DFT results

When FeVO3 (phase not stated) is measured, the Curie temperature is 445 K (approximate; small spontaneous net moment vanishes, vibrating coil magnetometer).
Task: estimate the HSE06 fit to orders, Monte Carlo result for FeVO3 (R-3) (transition: Curie).
Answer: TC (HSE06, energy mapping) 483 K

Q: What does HSE06 fit to orders, Monte Carlo give for Cu3ZnFe8O16 (P-4m2, No. 115) (transition: Curie)?
A: The TC (HSE06, energy mapping) is 104 K.

Task: estimate the HSE06 fit to orders, Monte Carlo result for VOF (vanadium(III) oxyfluoride) (Pmn21, No. 31) (couplings: orders-hse06, transition: Curie, tesla: 5).
Answer: TC (HSE06, energy mapping) 156 K